Within r2SCAN, the recoil ejection of Ga(OH) from the surface of GaN(0001) with every top Ga capped, three quarters by OH and one quarter by H2O (center-of-mass impulse on Ga(OH) along the outward normal, with its Ga atom 2.34 Å below the highest atom and 3 Ga-N bonds to the substrate, cell area 1.05 nm², T = 0 K) is found to have a mean Ga-N bond length between it and the substrate before the kick of 1.95 Å, an intragroup Ga-O bond length before the kick of 1.85 Å, an intragroup O-H bond length before the kick of 0.97 Å, a pre-recoil total Bader charge of the fragment of 1.02 e, a pre-kick Bader charge of the kicked Ga of 1.68 e and an avg. Bader charge (bonded N neighbors, pre-kick) of -1.60 e.